DFT results

Ti₃VO₈ (C2/m, #12), [010] axis strained uniaxially by -1.5%; DFT-PBEsol (remark: doubtful); DOS within ~0.4 eV of E_F: 0.280 states/eV per atom; electron spin polarization in an energy window around E_F: 84.83 %
Ni20Al3B6 (Fm-3m); DFT-PBE; formation energy: -0.40 eV per atom
Y₂CdZrO₆ (P2₁/c, #14); DFT-PBE; CBM effective mass: 0.52 m_e
RuCoAl₂ (Fm-3m, #225), [111] axis strained uniaxially by -2.4%; PET-OMat-S (machine-learned potential) (remark: without LO-TO splitting); top zone-centre optical mode: 366 cm⁻¹
ordered TiSi₀.₅Ge₁.₅ (C222, #21), under biaxial strain of +1% in the (001) plane; DFT-PBEsol; lattice parameter a: 4.981 angstrom; b-axis lattice constant: 8.531 angstrom; c: 8.643 angstrom; mass density: 6.180 g/cm3; nearest-neighbor distance averaged over all atoms: 2.576 angstrom; minimum first-shell coordination distance d_min of Ge: 2.564 angstrom
Hf₂Ti₃Mo₃N₈ (Pm, #6); DFT-PBEsol; calculated band gap: 0.00 eV
Pb₂ZrTiO₆ (P4mm, #99), under biaxial strain of -2% in the (001) plane; DFT-PBEsol; average volume per atom: 13.5 A^3/atom
TiTa5Ru6 (P2/m), at 3 GPa; DFT-PBE; DOS within ~0.4 eV of E_F: 0.618 states/eV per atom
NaCl-type CsI, under biaxial strain of +3% in the (001) plane; GW (G0W0@PBE); calculated lowest direct band-gap energy E_dir: 5.838 eV [experiment: unstrained CsI (CsCl type, Pm-3m): band gap = 6.1 eV (mostly low-temperature values)]
CaF2-type CoSi₂, under biaxial strain of -0.8% in the (001) plane; MACE-MPA-0 (machine-learned potential); lowest optical phonon frequency at Γ (imaginary shown as negative): 307.0 cm⁻¹
MgFeO₂ (R-3m, #166), [1-100] axis strained uniaxially by +2%; DFT-PBE; lattice parameter a: 3.030 angstrom; c: 15.10 angstrom; mass density: 4.714 g/cm3; nearest-neighbor distance averaged over all atoms: 2.118 angstrom; minimum first-shell coordination distance d_min of Mg: 2.097 angstrom; longest Mg bond length in the first coordination shell: 2.127 angstrom
NbW₂ (P-3m1, #164); revPBE; DOS within ~0.2 eV of E_F: 0.449 states/eV per atom; ⟨v_F⟩: 7.706 10⁵ m/s
MoGaAs (I4mm, #107), under biaxial strain of -0.8% in the (110) plane; DFT-PBEsol; average volume per atom: 14.7 A^3/atom
Mg₂CdZn₃O₆ (Cm, #8), [001] axis strained uniaxially by -1.5%; DFT-r2SCAN; lattice parameter a: 12.07 angstrom; b-axis lattice constant: 3.320 angstrom; c: 7.672 angstrom; mass density: 5.047 g/cm3; nearest-neighbor distance averaged over all atoms: 1.981 angstrom; minimum first-shell coordination distance d_min of Cd: 2.154 angstrom
HfTa₂Nb₃C₆ (Cm, #8); PET-MAD-S 1.6 (machine-learned potential); average volume per atom: 11.4 A^3/atom
TaNbAsSb (Pc); PET-OMat-S (machine-learned potential); lowest optical phonon frequency at Γ (imaginary shown as negative): 79.43 cm⁻¹